Simulation summary

1. CdI2-type TiCl2: r²SCAN+U+rVV10 bulk modulus B_0 22 GPa
2. monoclinic SrGaH4I (C2/m, monoclinic): r²SCAN shifted to the HSE06 gap optical absorption edge at 1 μm⁻¹ (direct transitions only) 4.73 eV, calculated absorption threshold measured from the band-gap energy 0.12 eV, optical absorption edge at 10 μm⁻¹ (direct transitions only) 5.19 eV, direct-transition absorption coefficient α(589 nm) 0.00 per μm, ideal solar cell efficiency for a 0.5 μm thick absorber with direct absorption only 0.0 %
3. AgBiCoF6 (P-31c): r²SCAN+U dE_g/dP -68.7 meV/GPa, calculated change in band gap per unit volumetric strain 2.26 eV, calculated direct band gap deformation potential ∂E_g,dir/∂ln V 2.73 eV, logarithmic derivative of the magnetic moment with respect to volume 0.01, modulus of hydrostatic compression 32.9 GPa
4. cubic Ti3PS3 (I4_132, cubic): r²SCAN mean net atomic charge of Ti from Bader analysis 1.67 e, mean net atomic charge of P from Bader analysis -1.65 e, mean net atomic charge of S from Bader analysis -1.11 e
5. trigonal Tl3MgCd2F9 (P-3m1, trigonal): r²SCAN in-plane (ab) hole effective mass 2.2 m₀, m_h* along c 2.2 m₀
6. orthorhombic YHfGe4 (Amm2, orthorhombic): r²SCAN imaginary part of the interband dielectric function at 0.5 eV 58, imaginary part of the interband dielectric function at 0.75 eV 40, imaginary part of the interband dielectric function at 1 eV 37, imaginary part of the interband dielectric function at 1.25 eV 32, imaginary part of the interband dielectric function at 1.5 eV 29, imaginary part of the interband dielectric function at 2 eV 19
7. Ni5GaTe2 (I4/mmm): r²SCAN+rVV10 bulk modulus B_0 48 GPa
8. tetragonal Sc3NiZn2 (P4/mmm, tetragonal): r²SCAN bulk modulus B_0 92 GPa
9. HfCuAu4 (C2/m): r²SCAN calculated band-gap energy 0.00 eV
10. Rb2LiCdBr5 (Cmc21): r²SCAN+rVV10 occupation n_4p per Rb atom 6.0, normalized first moment of the occupied Rb 4p projected density of states about the VBM -8.91 eV, occupation n_4d per Cd atom 10, normalized first moment of the occupied Cd 4d projected density of states about the VBM -7.07 eV, occupation n_4p per Br atom 5.7, normalized first moment of the occupied Br 4p projected density of states about the VBM -1.05 eV
11. trigonal Y6MgSi2S14 (P3, trigonal): r²SCAN C15 -1.5 GPa
12. hexagonal V2Mn12P7 (P-6, hexagonal): r²SCAN DOS at the Fermi level 0.33 per eV per atom